Calculated properties

[DFT-PBEsol] β-Si₃N₄(0001) with NH₂ and NH coverages of 6.0 and 6.0 nm⁻², band of the Hf-N stretch of NH2 bonded to Hf (the lower in wavenumber of 2 such; one mode per cell) at the reacting site after the step N-HfCl2(NH2)* + NH3 → N-HfCl(NH2)2* + HCl (earlier: HfCl4 binds at N-H and loses Cl as HCl, then NH3 replaces the grafted group's Cl with NH2, releasing HCl), cell covering 1.5 square nanometres (remark: not checked against measurements; the product may have lower forms; less sure, as it couples to atoms that were held): out-of-plane IR intensity per cell = 3.7 km/mol